DFT results

According to r2SCAN, a near-interfacial As DB site (backed by one In and two Ga) with fluorine added to it in the Al2O3/In0.5Ga0.5As(110) heterostructure (1.0-Å depth in In0.5Ga0.5As relative to interface 2, where the lower (110) face of In0.5Ga0.5As meets Al2O3) (remark: one site in one model; shallow levels aren't counted; a lower structure may be missing; the passivant doesn't stay bonded at the defect; the defect moves or rebonds away from this site; its depth differs with its charge) has an energetically favoured charge state with E_F at the top of the In0.5Ga0.5As valence band of -1 e and a charge state with the lowest formation energy for E_F at the CBM of In0.5Ga0.5As of -2 e.